DFT results

r2SCAN with HSE06 band edges run on AlSb (110) with a NiGe overlayer (remark: this method failed a lab check: a barrier's change between two contacts on one III–V crystal; this method failed a lab check: a barrier's change between two nitrides or other such compounds on Si or Ge) finished: φBn = 0.838 eV, φBp = 0.733 eV
r2SCAN+rVV10 with HSE06 band edges run on hexagonal C (0001)/trigonal Ge2Sb2Te5 (0001) interface (remark: this method failed a lab check: a barrier's change between two metals on one substrate) finished: φBn = 0.255 eV, φBp = 0.0783 eV
r2SCAN+rVV10 with HSE06 band edges run on marcasite-type NiSb2 (101)/hexagonal CdS (10-10) interface (remark: this method failed a lab check: a barrier's change between two metals on one substrate) finished: φBn = 0.426 eV, φBp = 1.76 eV
r2SCAN+rVV10 with HSE06 band edges run on 1L arsenene/Ir (111) interface (remark: the sheet didn't stay whole; this method failed a lab check: a barrier's change between two contacts, against spectra) finished: φBn = 0.917 eV, φBp = 1.19 eV
r2SCAN+rVV10 with HSE06 band edges run on orthorhombic PtGe (101)/cubic BAs (110) interface (remark: this method failed a lab check: a barrier's change between two metals on one substrate) finished: φBn = 1.55 eV, φBp = 0.205 eV
r2SCAN+rVV10 with HSE06 band edges run on B32 LiGa (110)/zircon-type HfSiO4 (100) interface (remark: this method failed a lab check: a barrier's change between two metals on one substrate) finished: φBn = 2.13 eV, φBp = 5.16 eV
r2SCAN+rVV10 with HSE06 band edges run on H-phase Ti2AlN (0001)/orthorhombic Ba3P4 (010) interface (remark: this method failed a lab check: a barrier's change between two metals on one substrate) finished: φBn = 0.627 eV, φBp = 0.443 eV
r2SCAN with HSE06 band edges run on InGaAs2 (110) with a Ti overlayer (remark: this method failed a lab check: a barrier's change between two contacts on one III–V crystal; this method failed a lab check: a barrier's change between two nitrides or other such compounds on Si or Ge) finished: φBn = -0.234 eV, φBp = 0.753 eV
r2SCAN+rVV10 with HSE06 band edges run on Pm-3m ScRh3(100) on Fm-3m SrTe(100) (remark: this method failed a lab check: a barrier's change between two metals on one substrate) finished: φBn = 0.710 eV, φBp = 1.49 eV
r2SCAN+rVV10 with HSE06 band edges run on 1L HfSe2/Ca2N interface (remark: this method failed a lab check: a barrier's change between two contacts, against spectra) finished: φBn = 0.0672 eV, φBp = 1.07 eV
r2SCAN+rVV10 with HSE06 band edges run on hexagonal Re (0001)/InSe (0001) (P63/mmc) interface (remark: this method failed a lab check: a barrier's change between two metals on one substrate) finished: φBn = -0.0739 eV, φBp = 1.20 eV
r2SCAN+rVV10 with HSE06 band edges run on Cu (111)/orthorhombic perovskite-type LaScO3 (100) finished: φBn = 2.48 eV